Calculations on a single gas-phase pair of neutral Cu and Sr atoms (lowest electronic state found, head-on collision, by centre-of-mass energy) with scalar-relativistic MP2 (remark: not checked against measurements; less sure, as one determinant describes the pair poorly) yield a turning-point distance for a collision energy of 30 eV of 1.299 angstrom and a turning-point distance for a collision energy of 100 eV of 1.030 angstrom. Calculations on a single gas-phase pair of neutral Cs and Bi atoms (lowest electronic state found, head-on collision, by centre-of-mass energy) with scalar-relativistic PBE0 (remark: not checked against measurements) yield a turning-point distance for a collision energy of 300 eV of 1.071 angstrom, a turning-point distance for a collision energy of 1000 eV of 0.798 angstrom and a turning-point distance for a collision energy of 3000 eV of 0.584 angstrom. Calculations on a single gas-phase pair of neutral Re and Hg atoms (lowest electronic state found, head-on collision, by centre-of-mass energy) with scalar-relativistic Hartree-Fock (remark: not checked against measurements; lacks spin-orbit coupling, which matters here) yield a turning-point distance for a collision energy of 1 eV of 2.656 angstrom, a turning-point distance for a collision energy of 3 eV of 2.279 angstrom, a turning-point distance for a collision energy of 10 eV of 1.916 angstrom, a turning-point distance for a collision energy of 30 eV of 1.613 angstrom and a turning-point distance for a collision energy of 100 eV of 1.282 angstrom. Calculations on a single gas-phase pair of neutral B and Ni atoms (lowest electronic state found, head-on collision, by centre-of-mass energy) with scalar-relativistic CCSD(T) (remark: not checked against measurements) yield a turning-point distance for a collision energy of 1000 eV of 0.3177 angstrom and a turning-point distance for a collision energy of 3000 eV of 0.1959 angstrom. With scalar-relativistic MP2, we obtain for a single gas-phase pair of neutral Be and Sb atoms (lowest electronic state found, head-on collision, by centre-of-mass energy) (remark: not checked against measurements) a turning-point distance for a collision energy of 1 eV of 1.777 angstrom, a turning-point distance for a collision energy of 3 eV of 1.636 angstrom, a turning-point distance for a collision energy of 10 eV of 1.393 angstrom, a turning-point distance for a collision energy of 30 eV of 1.100 angstrom, a turning-point distance for a collision energy of 100 eV of 0.809 angstrom and a turning-point distance for a collision energy of 300 eV of 0.587 angstrom. With scalar-relativistic r²SCAN, we obtain for a single gas-phase pair of neutral Zn and Bi atoms (lowest electronic state found, head-on collision, by centre-of-mass energy) (remark: not checked against measurements; lacks spin-orbit coupling, which matters here) a turning-point distance for a collision energy of 1 eV of 2.154 angstrom, a turning-point distance for a collision energy of 3 eV of 1.944 angstrom, a turning-point distance for a collision energy of 10 eV of 1.686 angstrom, a turning-point distance for a collision energy of 30 eV of 1.433 angstrom and a turning-point distance for a collision energy of 100 eV of 1.160 angstrom. With scalar-relativistic Hartree-Fock, we obtain for a single gas-phase pair of neutral Ca and Ba atoms (lowest electronic state found, head-on collision, by centre-of-mass energy) (remark: not checked against measurements; the basis may hold a barely bound electron too tightly) a turning-point distance for a collision energy of 1000 eV of 0.612 angstrom. Calculations on a single gas-phase pair of neutral Se and Nb atoms (lowest electronic state found, head-on collision, by centre-of-mass energy) with scalar-relativistic Hartree-Fock (remark: not checked against measurements) yield a turning-point distance for a collision energy of 1000 eV of 0.625 angstrom and a turning-point distance for a collision energy of 3000 eV of 0.4484 angstrom. Calculations on an isolated pair of neutral Ge and Pd atoms (lowest electronic state found, head-on collision, by centre-of-mass energy) with scalar-relativistic PBE0 (remark: not checked against measurements) yield a turning-point distance for a collision energy of 1000 eV of 0.627 angstrom and a turning-point distance for a collision energy of 3000 eV of 0.454 angstrom. With scalar-relativistic LDA, we obtain for a single gas-phase pair of neutral Ne and Se atoms (lowest electronic state found, head-on collision, by centre-of-mass energy) (remark: not checked against measurements) a turning-point distance for a collision energy of 1 eV of 2.042 angstrom, a turning-point distance for a collision energy of 3 eV of 1.646 angstrom, a turning-point distance for a collision energy of 10 eV of 1.344 angstrom, a turning-point distance for a collision energy of 30 eV of 1.104 angstrom, a turning-point distance for a collision energy of 100 eV of 0.865 angstrom and a turning-point distance for a collision energy of 300 eV of 0.657 angstrom. Calculations on a single gas-phase pair of neutral Se and Tl atoms (lowest electronic state found, head-on collision, by centre-of-mass energy) with scalar-relativistic MP2 (remark: not checked against measurements) yield a turning-point distance for a collision energy of 300 eV of 0.948 angstrom, a turning-point distance for a collision energy of 1000 eV of 0.703 angstrom and a turning-point distance for a collision energy of 3000 eV of 0.514 angstrom. Calculations on a single gas-phase pair of neutral Ag and Hf atoms (lowest electronic state found, head-on collision, by centre-of-mass energy) with scalar-relativistic r²SCAN (remark: not checked against measurements) yield a turning-point distance for a collision energy of 300 eV of 0.952 angstrom, a turning-point distance for a collision energy of 1000 eV of 0.722 angstrom and a turning-point distance for a collision energy of 3000 eV of 0.532 angstrom. With scalar-relativistic MP2, we obtain for a single gas-phase pair of neutral S and Ca atoms (lowest electronic state found, head-on collision, by centre-of-mass energy) (remark: not checked against measurements) a turning-point distance for a collision energy of 1 eV of 1.766 angstrom, a turning-point distance for a collision energy of 3 eV of 1.685 angstrom, a turning-point distance for a collision energy of 10 eV of 1.504 angstrom, a turning-point distance for a collision energy of 100 eV of 0.954 angstrom, a turning-point distance for a collision energy of 300 eV of 0.701 angstrom and a turning-point distance for a collision energy of 1000 eV of 0.4493 angstrom. With scalar-relativistic Hartree-Fock, we obtain for a single gas-phase pair of neutral Ar and Rh atoms (lowest electronic state found, head-on collision, by centre-of-mass energy) (remark: not checked against measurements) a turning-point distance for a collision energy of 1000 eV of 0.568 angstrom and a turning-point distance for a collision energy of 3000 eV of 0.3878 angstrom. With scalar-relativistic PBE0, we obtain for a single gas-phase pair of neutral Y and Zr atoms (lowest electronic state found, head-on collision, by centre-of-mass energy) (remark: not checked against measurements) a turning-point distance for a collision energy of 1 eV of 1.925 angstrom, a turning-point distance for a collision energy of 3 eV of 1.826 angstrom, a turning-point distance for a collision energy of 10 eV of 1.651 angstrom, a turning-point distance for a collision energy of 30 eV of 1.434 angstrom, a turning-point distance for a collision energy of 100 eV of 1.161 angstrom and a turning-point distance for a collision energy of 300 eV of 0.908 angstrom. Calculations on a single gas-phase pair of neutral Ru and Bi atoms (lowest electronic state found, head-on collision, by centre-of-mass energy) with scalar-relativistic MP2 (remark: not checked against measurements; lacks spin-orbit coupling, which matters here) yield a turning-point distance for a collision energy of 1 eV of 1.958 angstrom, a turning-point distance for a collision energy of 3 eV of 1.887 angstrom, a turning-point distance for a collision energy of 10 eV of 1.733 angstrom and a turning-point distance for a collision energy of 30 eV of 1.532 angstrom. Calculations on an isolated pair of neutral F and Pt atoms (lowest electronic state found, head-on collision, by centre-of-mass energy) with scalar-relativistic MP2 (remark: not checked against measurements) yield a turning-point distance for a collision energy of 1000 eV of 0.507 angstrom and a turning-point distance for a collision energy of 3000 eV of 0.3453 angstrom. Calculations on the isolated neutral Ne–Ne diatomic system (lowest electronic state found, head-on collision, by centre-of-mass energy) with scalar-relativistic r²SCAN (remark: this method missed its lab check on noble gases' repulsion below 80 eV) yield a turning-point distance for a collision energy of 1 eV of 1.779 angstrom, a turning-point distance for a collision energy of 3 eV of 1.548 angstrom, a turning-point distance for a collision energy of 10 eV of 1.289 angstrom, a turning-point distance for a collision energy of 30 eV of 1.045 angstrom, a turning-point distance for a collision energy of 100 eV of 0.690 angstrom and a turning-point distance for a collision energy of 300 eV of 0.4825 angstrom. Calculations on a single gas-phase pair of neutral In and Au atoms (lowest electronic state found, head-on collision, by centre-of-mass energy) with scalar-relativistic CCSD(T) (remark: not checked against measurements) yield a turning-point distance for a collision energy of 1 eV of 1.984 angstrom, a turning-point distance for a collision energy of 3 eV of 1.906 angstrom, a turning-point distance for a collision energy of 10 eV of 1.746 angstrom, a turning-point distance for a collision energy of 30 eV of 1.539 angstrom, a turning-point distance for a collision energy of 100 eV of 1.272 angstrom and a turning-point distance for a collision energy of 300 eV of 1.014 angstrom. Calculations on an isolated pair of neutral Ta and Ir atoms (lowest electronic state found, head-on collision, by centre-of-mass energy) with scalar-relativistic PBE0 (remark: not checked against measurements; lacks spin-orbit coupling, which matters here) yield a turning-point distance for a collision energy of 1 eV of 1.700 angstrom, a turning-point distance for a collision energy of 3 eV of 1.661 angstrom, a turning-point distance for a collision energy of 10 eV of 1.562 angstrom, a turning-point distance for a collision energy of 30 eV of 1.412 angstrom and a turning-point distance for a collision energy of 100 eV of 1.197 angstrom. With scalar-relativistic CCSD(T), we obtain for an isolated pair of neutral Ne and V atoms (lowest electronic state found, head-on collision, by centre-of-mass energy) (remark: not checked against measurements) a turning-point distance for a collision energy of 1 eV of 1.885 angstrom, a turning-point distance for a collision energy of 3 eV of 1.608 angstrom, a turning-point distance for a collision energy of 10 eV of 1.347 angstrom, a turning-point distance for a collision energy of 30 eV of 1.105 angstrom, a turning-point distance for a collision energy of 100 eV of 0.810 angstrom and a turning-point distance for a collision energy of 300 eV of 0.587 angstrom. Calculations on an isolated pair of neutral Co and Zn atoms (lowest electronic state found, head-on collision, by centre-of-mass energy) with scalar-relativistic Hartree-Fock (remark: not checked against measurements) yield a turning-point distance for a collision energy of 3000 eV of 0.3806 angstrom. Calculations on a single gas-phase pair of neutral Si and Pb atoms (lowest electronic state found, head-on collision, by centre-of-mass energy) with scalar-relativistic LDA (remark: not checked against measurements; lacks spin-orbit coupling, which matters here) yield a turning-point distance for a collision energy of 1 eV of 1.816 angstrom, a turning-point distance for a collision energy of 3 eV of 1.731 angstrom, a turning-point distance for a collision energy of 10 eV of 1.561 angstrom, a turning-point distance for a collision energy of 30 eV of 1.339 angstrom and a turning-point distance for a collision energy of 100 eV of 1.066 angstrom. With scalar-relativistic LDA, we obtain for an isolated pair of neutral Rh atoms (lowest electronic state found, head-on collision, by centre-of-mass energy) (remark: not checked against measurements) a turning-point distance for a collision energy of 1 eV of 1.668 angstrom, a turning-point distance for a collision energy of 3 eV of 1.622 angstrom, a turning-point distance for a collision energy of 10 eV of 1.513 angstrom, a turning-point distance for a collision energy of 30 eV of 1.350 angstrom, a turning-point distance for a collision energy of 100 eV of 1.124 angstrom and a turning-point distance for a collision energy of 300 eV of 0.910 angstrom. Calculations on a single gas-phase pair of neutral Na and As atoms (lowest electronic state found, head-on collision, by centre-of-mass energy) with scalar-relativistic MP2 (remark: not checked against measurements) yield a turning-point distance for a collision energy of 1000 eV of 0.4485 angstrom and a turning-point distance for a collision energy of 3000 eV of 0.2958 angstrom. Calculations on an isolated pair of neutral Na and Rh atoms (lowest electronic state found, head-on collision, by centre-of-mass energy) with scalar-relativistic PBE0 (remark: not checked against measurements) yield a turning-point distance for a collision energy of 1000 eV of 0.4947 angstrom and a turning-point distance for a collision energy of 3000 eV of 0.3265 angstrom. Calculations on a single gas-phase pair of neutral Zr and Ta atoms (lowest electronic state found, head-on collision, by centre-of-mass energy) with scalar-relativistic r²SCAN (remark: not checked against measurements; r2SCAN's free Zr atom has a configuration that isn't the lowest in CCSD(T); lacks spin-orbit coupling, which matters here) yield a turning-point distance for a collision energy of 1 eV of 1.754 angstrom, a turning-point distance for a collision energy of 3 eV of 1.697 angstrom, a turning-point distance for a collision energy of 10 eV of 1.574 angstrom, a turning-point distance for a collision energy of 30 eV of 1.396 angstrom and a turning-point distance for a collision energy of 100 eV of 1.159 angstrom. Calculations on a single gas-phase pair of neutral He and Sr atoms (lowest electronic state found, head-on collision, by centre-of-mass energy) with scalar-relativistic LDA (remark: not checked against measurements) yield a turning-point distance for a collision energy of 1000 eV of 0.2489 angstrom and a turning-point distance for a collision energy of 3000 eV of 0.1413 angstrom. Calculations on a single gas-phase pair of neutral Zn and Sr atoms (lowest electronic state found, head-on collision, by centre-of-mass energy) with scalar-relativistic LDA (remark: not checked against measurements) yield a turning-point distance for a collision energy of 1 eV of 2.494 angstrom, a turning-point distance for a collision energy of 3 eV of 2.108 angstrom, a turning-point distance for a collision energy of 10 eV of 1.678 angstrom, a turning-point distance for a collision energy of 30 eV of 1.354 angstrom, a turning-point distance for a collision energy of 100 eV of 1.053 angstrom and a turning-point distance for a collision energy of 300 eV of 0.815 angstrom. With scalar-relativistic Hartree-Fock, we obtain for an isolated pair of neutral Se and Os atoms (lowest electronic state found, head-on collision, by centre-of-mass energy) (remark: not checked against measurements) a turning-point distance for a collision energy of 300 eV of 0.919 angstrom, a turning-point distance for a collision energy of 1000 eV of 0.679 angstrom and a turning-point distance for a collision energy of 3000 eV of 0.503 angstrom. With scalar-relativistic PBE0, we obtain for a single gas-phase pair of neutral Hf and Pb atoms (lowest electronic state found, head-on collision, by centre-of-mass energy) (remark: not checked against measurements; lacks spin-orbit coupling, which matters here) a turning-point distance for a collision energy of 1 eV of 2.126 angstrom, a turning-point distance for a collision energy of 3 eV of 2.023 angstrom, a turning-point distance for a collision energy of 10 eV of 1.824 angstrom, a turning-point distance for a collision energy of 30 eV of 1.581 angstrom and a turning-point distance for a collision energy of 100 eV of 1.286 angstrom. With scalar-relativistic PBE0, we obtain for a single gas-phase pair of neutral Fe and Te atoms (lowest electronic state found, head-on collision, by centre-of-mass energy) (remark: not checked against measurements) a turning-point distance for a collision energy of 1 eV of 1.846 angstrom, a turning-point distance for a collision energy of 3 eV of 1.762 angstrom, a turning-point distance for a collision energy of 10 eV of 1.596 angstrom, a turning-point distance for a collision energy of 30 eV of 1.381 angstrom, a turning-point distance for a collision energy of 100 eV of 1.107 angstrom and a turning-point distance for a collision energy of 300 eV of 0.862 angstrom.